Within GGA-PBEsol, orthorhombic Ti2ZrN3 in Cmmm is found to have a cell volume per atom of 10.3 Å^3/atom.

Within rev-vdW-DF2, monoclinic ScBN2 in Cm is found to have a mass density of 2.706 g/cm³, a nearest-neighbor distance averaged over all atoms of 1.643 Å, an a-axis lattice constant of 13.98 Å, a cell length b of 2.806 Å, a length of lattice vector c of 9.194 Å and a β (conventional cell) of 121.2 deg.

rhombohedral In3AlO6 in R-3 (R3 order with 12% unlike pairs) was studied in LDA (remark: doubtful), where its harmonic average of the effective mass of holes over crystal directions equals 1.343 m0.

Within GGA-PBEsol, monoclinic Sn2CO6 in C2 (remark: without LO-TO splitting) is found to have a highest phonon wavenumber at q = 0 (without LO–TO splitting) of 1025 cm⁻¹.